Computed values

formula & space group & case & functional & remark & result \\
\hline
In1 N2 Sc3 & P6₃/mmc & native nitrogen interstitial & DFT (r2SCAN) & - & binding energy of one added N atom 0.88 eV; volume that one added N atom takes up 10.6 Å³; change of the cell's net moment with one N atom added 0.00 μB \\
V3B2 & P4/mbm & interstitial N & DFT (r2SCAN) & - & binding energy of one added N atom 0.64 eV; volume that one added N atom takes up 6.9 Å³; change of the cell's net moment with one N atom added 0.00 μB \\
Nd3 Si4 Zn4 & Immm & nitrogen at an interstitial site & revTPSS & in a cell of 22 atoms & binding energy of one added N atom -0.41 eV; volume that one added N atom takes up 2.5 Å³ \\
Li5 Pd5 Sr2 & Pmmm & nitrogen at an interstitial site & DFT (r2SCAN) & - & binding energy of one added N atom 0.47 eV; volume that one added N atom takes up 7.1 Å³; change of the cell's net moment with one N atom added 0.00 μB \\
Ca1 Cu4 P2 & P4₂/mnm & nitrogen at an interstitial site & DFT (r2SCAN) & - & binding energy of one added N atom -1.65 eV; volume that one added N atom takes up 12.2 Å³; change of the cell's net moment with one N atom added 0.00 μB \\
C1 Hf4 N3 & R3̄m & native nitrogen interstitial & DFT (r2SCAN) & - & binding energy of one added N atom -2.00 eV; volume that one added N atom takes up 13.5 Å³; change of the cell's net moment with one N atom added 0.00 μB \\
MgHgZn2Se4 & I-42m & interstitial N & r2SCAN+rVV10 & - & binding energy of one added N atom -3.01 eV; volume that one added N atom takes up 9.3 Å³; change of the cell's net moment with one N atom added 1 μB \\
C1 Ga1 Ti3 & Cmcm & nitrogen at an interstitial site & DFT (r2SCAN) & - & binding energy of one added N atom 1.83 eV; volume that one added N atom takes up 5.7 Å³; change of the cell's net moment with one N atom added 0.00 μB \\
Si4 Ti5 & P4₁2₁2 & nitrogen at an interstitial site & DFT (r2SCAN) & - & binding energy of one added N atom 1.02 eV; volume that one added N atom takes up 6.3 Å³; change of the cell's net moment with one N atom added 0.00 μB \\
N6 Sc8 Zr1 & R3̄ & native nitrogen interstitial & DFT (r2SCAN) & - & binding energy of one added N atom 4.57 eV; volume that one added N atom takes up -4.5 Å³; change of the cell's net moment with one N atom added 0.00 μB \\
Nb3Te & Pm-3n & interstitial N & DFT (r2SCAN) & - & binding energy of one added N atom -0.08 eV; volume that one added N atom takes up 14.6 Å³; change of the cell's net moment with one N atom added 0.00 μB \\
Ti₅Al₂C₃ MAX phase & - & nitrogen at an interstitial site & DFT (r2SCAN) & - & binding energy of one added N atom 1.49 eV; volume that one added N atom takes up 1.0 Å³; change of the cell's net moment with one N atom added 0.00 μB \\
As3 In4 P1 & Pmm2 & nitrogen at an interstitial site & r2SCAN+rVV10 & - & binding energy of one added N atom -2.12 eV; volume that one added N atom takes up 12.8 Å³; change of the cell's net moment with one N atom added 1 μB \\
V5SiC2 & I4/mcm & interstitial N & DFT (r2SCAN) & - & binding energy of one added N atom -0.89 eV; volume that one added N atom takes up 7.9 Å³; change of the cell's net moment with one N atom added 0.00 μB \\
Be1 Hg3 Se4 & I4̄2m & nitrogen at an interstitial site & r2SCAN+rVV10 & - & binding energy of one added N atom -2.84 eV; volume that one added N atom takes up 5.6 Å³; change of the cell's net moment with one N atom added 1 μB \\
Ge1 Pt5 & C2/m & nitrogen at an interstitial site & DFT (r2SCAN) & - & binding energy of one added N atom -2.10 eV; volume that one added N atom takes up 11.0 Å³; change of the cell's net moment with one N atom added 0.00 μB \\
hcp cobalt metal & P6₃/mmc & nitrogen at an interstitial site & DFT (r2SCAN) & - & binding energy of one added N atom -0.50 eV; volume that one added N atom takes up 10.6 Å³; change of the cell's net moment with one N atom added 1.54 μB \\
half-Heusler MgCuSb & - & nitrogen at an interstitial site & DFT (r2SCAN) & - & binding energy of one added N atom -1.01 eV; volume that one added N atom takes up 11.7 Å³; change of the cell's net moment with one N atom added 0.00 μB \\
Ce3 Si4 Zn4 & Immm & nitrogen at an interstitial site & DFT (r2SCAN) & - & binding energy of one added N atom 1.11 eV; volume that one added N atom takes up 5.6 Å³; change of the cell's net moment with one N atom added -0.24 μB \\
Cd4SeS3 & Pmn21 & interstitial N & r2SCAN+rVV10 & - & binding energy of one added N atom -3.32 eV; volume that one added N atom takes up 11.8 Å³; change of the cell's net moment with one N atom added 1 μB \\
Ge1 Hf3 & P4₂/n & nitrogen at an interstitial site & DFT (r2SCAN) & - & binding energy of one added N atom 2.65 eV; volume that one added N atom takes up 5.1 Å³; change of the cell's net moment with one N atom added 0.00 μB \\
C2 Hf1 Nb2 & Immm & nitrogen at an interstitial site & DFT (r2SCAN) & - & binding energy of one added N atom 2.93 eV; volume that one added N atom takes up -1.8 Å³; change of the cell's net moment with one N atom added 0.00 μB \\
Co13 Pt3 & P6̄m2 & nitrogen at an interstitial site & DFT (r2SCAN) & - & binding energy of one added N atom -0.52 eV; volume that one added N atom takes up 6.0 Å³; change of the cell's net moment with one N atom added -0.15 μB \\
Sb3 Si3 Zr10 & P6̄2m & nitrogen at an interstitial site & DFT (r2SCAN) & - & binding energy of one added N atom 4.02 eV; volume that one added N atom takes up -5.5 Å³; change of the cell's net moment with one N atom added 0.00 μB \\